triclinic PdB2S4O16 (space group P-1, #2) | r²SCAN+rVV10 | band gap pressure coefficient -3.3 meV/GPa | calculated bandgap volume deformation potential αV 0.08 eV | calculated volume deformation potential of the minimum direct band gap 0.11 eV | bulk modulus B 22.5 GPa